Task: estimate the DFT-PBEsol result for α-PbO2-type GeO2 (Pbcn).
Answer: energy of formation -1.71 eV/atom
In experiments on GeO2 (hexagonal, P3121), the formation enthalpy is -551 kJ/mol (298 K).

Q: What does DFT-r2SCAN give for WNi₂ (Immm, orthorhombic)?
A: The energy of formation is -0.04 eV/atom.

Task: estimate the DFT-PBEsol result for Zr2GaSb3 (P-4m2).
Answer: energy of formation -0.66 eV/atom

Q: What does r2SCAN+rVV10 give for Mg₃TeSe₂ (Cc, monoclinic)?
A: The energy of formation is -1.30 eV/atom.

Task: estimate the DFT-r2SCAN result for Ir₃InGa₂ (P4/mmm, tetragonal).
Answer: energy of formation -0.36 eV/atom

Q: What does r2SCAN+rVV10 give for LiSH (Pcca)?
A: The energy of formation is -0.87 eV/atom.
Experiment gives LiSH (phase not stated) a formation enthalpy of -60.1 kcal/mol (298 K).

Task: estimate the r2SCAN+rVV10 result for Ag2Zn(CO3)2 (R-3).
Answer: energy of formation -1.18 eV/atom

Task: estimate the DFT-r2SCAN result for Co₁₆FeGe₇O₃₂ (P4̄3m, cubic).
Answer: energy of formation -1.45 eV/atom

Q: What does DFT-PBEsol give for V₄GaC₃ (P6₃/mmc, hexagonal)?
A: The energy of formation is -0.60 eV/atom.

Q: What does DFT-r2SCAN give for ZrNbCCl (R3m, rhombohedral)?
A: The energy of formation is -0.94 eV/atom.

Q: What does DFT-r2SCAN give for LiNd(SeO₄)₂ (P1̄, triclinic)?
A: The energy of formation is -1.65 eV/atom.

Q: What does r2SCANh give for Sr₃PdSb₂ (Pnma, orthorhombic)?
A: The energy of formation is -1.21 eV/atom.

Q: What does r2SCAN+rVV10 give for V₃MoO₄(AsO₄)₄ (P2, monoclinic)?
A: The energy of formation is -1.86 eV/atom.

Q: What does r2SCAN+U give for Ti₇RuSi₈O₂₈ (P1, triclinic)?
A: The energy of formation is -3.00 eV/atom.

Task: estimate the r2SCAN+U result for CaV₄O₆ (P2₁/m, monoclinic).
Answer: energy of formation -2.54 eV/atom

Q: What does DFT-r2SCAN give for NaBaNb₂O₆ (P4/mmm, tetragonal)?
A: The energy of formation is -2.93 eV/atom.